Calculated properties

| Crystal | Symmetry | System | Method | Result |
|---|---|---|---|---|
| Nb₃Pd₂ intermetallic | I4/mmm | +1.5% biaxial strain in the (001) plane | PBEsol | lowest zone-center optical phonon frequency (negative if imaginary) 77.89 cm^-1 |
| Ti₂Pd₂Ni₂InAl | P4̄m2 | - | PBEsol | lowest zone-center optical phonon frequency (negative if imaginary) 73.24 cm^-1 |
| KGaSSe | C2/m | - | evGW0@PBEsol | computed energy band gap 2.57 eV |
| gallium carbide (Ga₄C₃) | R3̄m | -0.8% biaxial strain in the (0001) plane | EV93 | computed energy band gap 0.46 eV |